## cubic perovskite SrNbO3 (Pm-3m), under biaxial strain of +2.4% in the (001) plane
DFT-PBE results
mean in-plane stress, positive in tension: 7.616 GPa

## tetragonal TiWTe8 (P422), under biaxial strain of +2.4% in the (001) plane
DFT-PBEsol results
mean in-plane stress, positive in tension: 2.088 GPa

## trigonal WMoSeTe3 (P3m1), biaxially strained by +2.4% in the (0001) plane, cell otherwise fixed
rev-vdW-DF2 results
mean in-plane stress, positive in tension: 3.692 GPa

## BaCaLuAsO6 (P42/mmc), +2% biaxial strain in the (001) plane
DFT-PBE results
mean in-plane stress, positive in tension: 5.704 GPa

## orthorhombic In3Sb (Pmm2), biaxially strained by -3.6% in the (100) plane, cell otherwise fixed
DFT-r2SCAN results
mean in-plane stress, positive in tension: -3.187 GPa

## orthorhombic copper germanium selenide (Imm2), under biaxial strain of -0.5% in the (001) plane
DFT-PBEsol results
remark: doubtful
mean in-plane stress, positive in tension: -0.453 GPa

## alpha-tungsten trioxide (P4/nmm), biaxially strained by -3% in the (001) plane, cell otherwise fixed
DFT-PBEsol results
mean in-plane stress, positive in tension: -17.68 GPa

## CdZnSSe (P3m1), +2.4% biaxial strain in the (0001) plane, other dimensions held
DFT-PBE results
mean in-plane stress, positive in tension: 2.680 GPa

## Ga8P7As (F-43m), +1.5% biaxial strain in the (111) plane
DFT-PBE results
remark: doubtful
mean in-plane stress, positive in tension: 2.591 GPa

## orthorhombic Cu3CoNi2P3 (Amm2), under biaxial strain of -0.5% in the (010) plane
DFT-PBE results
remark: doubtful
mean in-plane stress, positive in tension: -1.009 GPa

## Bi2Se (P-3m1), +1% biaxial strain in the (10-10) plane
DFT-PBE results
mean in-plane stress, positive in tension: 0.476 GPa

## hexagonal MoSeTe (P-6m2), under biaxial strain of -2% in the (0001) plane
rev-vdW-DF2 results
mean in-plane stress, positive in tension: -3.929 GPa